With hybrid DFT (HSE06), we obtain for Te-site C in free-standing 2H-MoTe2 single layer (remark: such values missed their lab check) a transition level above valence band (+1/0) of -0.14 eV, a transition level below conduction band (+1/0) of 1.71 eV, a transition level relative to the vacuum level (+1/0) of -5.35 eV, a transition level above valence band (0/-1) of 1.15 eV, a transition level below conduction band (0/-1) of 0.42 eV and a transition level relative to the vacuum level (0/-1) of -4.07 eV.

With hybrid DFT (HSE06), we obtain for Mg_Y in cubic yttrium oxide (on the 24d site with 6 O neighbours at a mean 2.28 Å) (remark: a charge may not be stable; not checked against measurements) a highest stable charge of 3 e.

With RPBE, we obtain for a 5-atom Zn cluster on bare TiN(111), ending in Ti (lowest form found, unreacted with the surface) (remark: the same calculation in r2SCAN+rVV10 missed its lab check; a larger cell may hold a lower, longer shape; the slab's magnetism may be an artefact) a binding energy per atom against isolated adatoms (positive if bound) of 0.11 eV, an energy per atom relative to the bulk metal of -0.58 eV, a binding energy per atom against free atoms (positive if bound) of 1.32 eV and an energy to split into adsorbed clusters of 3 and 2 atoms of 0.25 eV.

Calculations on F on O's site in a stack of amorphous ZrO2 between TiN(001) electrodes with 5.2 more O per nm² (1.9 Å from the electrode's outer plane at interface 1, at a site bonded to 1 Ti + 2 Zr, 8.6×10¹³ per cm²) with DFT-PBEsol (remark: one site in one model; only its sign was checked against measurements) yield a shift of the electron barrier (positive if the effective work function rises) of -0.12 eV.

With hybrid DFT (HSE06), we obtain for Cl_O in a-InGaZnO4 (cooling rate 270 K/ps) (at an O site originally bonded to Ga at 1.83 Å, Zn at 2.02 Å, In at 2.14 Å, In at 2.21 Å, Fermi level at the conduction band minimum, against ½Cl2 and ½O2) (remark: a learned potential made the glass; not checked against measurements; one site in one model) a formation energy (charge +1) of 2.99 eV.

With DFT (r2SCAN), we obtain for polar orthorhombic (Pca21) Hf0.5Zr0.5O2 with Nd on 12.5% of the cation sites and compensating vacancies on 3.12% of the O sites (stress-free, one quasi-random Hf14Zr14Nd4O62 cell) a mean static permittivity (at fixed strain) of 25.2, a static permittivity along the long axis a (at fixed strain) of 21.6, a static permittivity along b (at fixed strain) of 25.8 and a static permittivity along the polar axis c (at fixed strain) of 28.3.

Calculations on a Zn atom (bonded to 4 O at 1.90 to 2.07 Å) in amorphous In-Ga-Zn-O (In:Ga:Zn = 1:1:2) (defect-free, quenched sample 2) with DFT (r2SCAN) (remark: such values missed their lab check; a learned potential made the glass) yield a quadrupole coupling C_Q of ⁶⁷Zn of -19.6 MHz and a field-gradient asymmetry η of 0.86.

Calculations on the gas-phase dissociative ionization e⁻ + HfF(NMe2)3 → HfF(NMe2)2⁺ + NMe2 + 2 e⁻ with ωB97M-V//ωB97X-D3(BJ) (remark: not checked against measurements) yield a thermochemical threshold energy at 0 K of 10.08 eV.

Calculations on SiH2Cl2 adsorbed on the clean p(2×2) Si0.5Ge0.5(100) surface with buckled dimers (coverage 0.82 per nm², intact) with r2SCAN+rVV10 (remark: one random arrangement of the alloy; at best metastable, as a reacted form is lower in r2SCAN+rVV10) yield a net Bader charge on the adsorbate of -0.01 e and a vacuum level shift on adsorption of -0.21 eV.

Calculations on a pair of neutral Pt and Hg atoms in vacuum (lowest electronic state found, relative to the separate atoms) with scalar-relativistic LDA (remark: not checked against measurements) yield an interaction energy (0.45 Å apart) of 8132.1 eV, an interaction energy (0.5 Å apart) of 5637.2 eV, an interaction energy (0.6 Å apart) of 2925.3 eV, an interaction energy (0.7 Å apart) of 1635.1 eV, an interaction energy (0.8 Å apart) of 953.3 eV and an interaction energy (0.9 Å apart) of 574.6 eV.

Calculations on a Ti atom (bonded to 1 C at 1.88 Å and 5 N at 2.10 to 2.44 Å; bonded to the added C; 0.3 Å outside the electrode's outer plane) at C on O's site (2.2 Å into the monoclinic HfO2(010) from the electrode's outer plane) in a stack of monoclinic HfO2(010) between TiN(001) electrodes with 3.7 more O per nm² with PBEsol ΔSCF on r2SCAN geometries (remark: atoms' shifts narrowly missed their lab check; one small model of the interface) yield a core-level Ti 2p binding-energy shift (relative to the same atom without the defect) of -0.45 eV, an initial-state part of the Ti 2p shift (relative to the same atom without the defect) of -1.03 eV and a final-state (screening) part of the Ti 2p shift (relative to the same atom without the defect) of 0.58 eV.

With DD-r2SCAN, we obtain for Ru on Al's site in α-Al2O3 (R-3c) (net spin 2 μB at charge -3 and 1 μB at charge -4, in a metastable form at charge -3) (remark: one charge is never the lowest (negative U); an unsure charge correction; one vibration describes it poorly; from an extrapolated curve; such barriers missed their lab check, and real ones can be far lower) a Marcus capture barrier (electron capture at charge -3) of 0.36 eV.